Crystal & Symmetry & Case & Method & Remark & Result \\
\hline
Ti$_{2}$Ru$_{3}$Ga(110) surface & P4/mmm & 8.6-Å-thick slab & optPBE-vdW & doubtful: it includes the strain energy of another functional's geometry & surface energy γ 2.35 J/m² \\
Hf$_{2}$Co$_{4}$Ga$_{3}$(110) surface & C2/m & 11.1-Å-thick slab & HSE06 hybrid DFT & doubtful: it includes the strain energy of another functional's geometry & surface energy γ 2.09 J/m² \\
MnAl & Pm-3m & aluminum-site tungsten ($\mathrm{W_{Al}}$), 25% W doping & HSE06 hybrid DFT & doubtful: the run may have ended in a false, metastable or unconverged electronic or spin state & electronic DOS in a window of about ±0.4 eV centered on the Fermi energy 0.397 states/eV per atom; spin polarization near E$_{F}$ -62.36 %; net spin magnetic moment per cell 5.001 Bohr magnetons; maximum atom-resolved spin moment 1.570 Bohr magnetons \\
NaMgSb & P4/nmm & antimony-site tin ($\mathrm{Sn_{Sb}}$), 1-in-16 replacement & PET-OMat-S (machine-learned potential) & - & energy of substitution 1.07 eV \\
Pb$_{2}$RuBiO$_{6}$(001) surface & P2$_{1}$/c & 16.6-Å-thick slab & vdW-DF2 & not the ground state; doubtful: it includes the strain energy of another functional's geometry & surface energy γ 0.68 J/m² \\
Ti$_{2}$W & P2$_{1}$/m & - & r2SCAN+SOC & - & electronic DOS in a window of about ±0.2 eV centered on the Fermi energy 1.308 states/eV per atom \\
Co2ZnSi & P4/mmm & - & DFT (PBEsol) & - & bulk modulus B$_{0}$ 206 GPa \\
Ru$_{2}$CuAl$_{3}$(100) surface & P4/nmm & 6.3-Å-thick slab & r2SCAN meta-GGA & - & work function φ 4.86 eV \\
In$_{3}$Al$_{2}$N$_{4}$As(11-20) surface & R3m & 7.0-Å-thick slab & r2SCAN+SOC & - & electron affinity 4.51 eV \\
SrY$_{2}$F$_{8}$(001) surface & C2 & 10.3-Å-thick slab & DFT (PBEsol) & - & calculated lowest direct band-gap energy E$_{dir}$ 6.627 eV \\
Cr$_{2}$Fe & Fmmm & - & DFT (PBEsol) & - & unit-cell edge length a 2.850 angstrom; b-axis lattice constant 3.896 angstrom; lattice parameter c 11.87 angstrom; D$_{calc}$ 8.054 g cm⁻³; average nearest-neighbor distance 2.414 angstrom; average distance from Cr to its 8 nearest neighbors 2.426 angstrom \\
Sr$_{4}$SnO$_{6}$ & R-3c & - & MS2 & - & electron effective mass 0.35 m₀ \\
Ba2ZrTaO6 & Fm-3m & - & r2SCAN+D3(BJ)-ATM & - & cell volume per atom 14.2 Å^3/atom \\
CaAg2TeSe4 & Imma & neutral Te-on-Ca antisite, 32-atom cell, from the pure elements & DFT-LDA & doubtful: it includes the strain energy of another functional's geometry & energy of formation 3.49 eV \\
BaCa$_{3}$Zn$_{4}$Sn$_{4}$ & C2/m & - & PET-OMat-S (machine-learned potential) & - & bulk modulus B$_{0}$ 39 GPa \\
La2AsSe & P4/mmm & (110) surface, 15.2 Å film & HISS & - & calculated band gap E$_{g}$ 0.00 eV \\
MgZn$_{2}$N$_{2}$(11-20) surface & P-3m1 & 8.3-Å-thick slab & DFT (PBEsol) & - & surface energy γ 1.79 J/m² \\
CuSiAsS & R3m & - & r2SCAN meta-GGA & - & calculated lowest direct band-gap energy E$_{dir}$ 0.621 eV \\
PbSnSTe & Pmm2 & - & PET-OMAD-S (machine-learned potential) & - & heat of formation -0.38 eV atom⁻¹ \\
Hf2Sn & I4/mmm & (001) surface, 9.6 Å film & DFT (PBEsol) & - & surface energy γ 2.74 J/m² \\
TiSnSi2O8 & Pmmm & - & DFT (PBEsol) & doubtful: the cell and its end members may not have kept one structure & ΔE$_{mix}$ vs. Pmmm TiSiO$_{4}$ and Pmmm SnSiO$_{4}$ 14.56 meV/atom \\
Hf4Te3Se & C2 & - & PET-OMat-S (machine-learned potential) & - & cell volume per atom 22.6 Å^3/atom \\
In$_{2}$AuCoSb$_{2}$ & - & (11-20) film, thickness ≈ 9 Å, indices referred to the ordered cell & HSE06 hybrid DFT & - & calculated band gap E$_{g}$ 0.00 eV \\
RbLiCuAs & P21/m & - & HSE06 hybrid DFT & - & cell volume per atom 25.9 Å^3/atom \\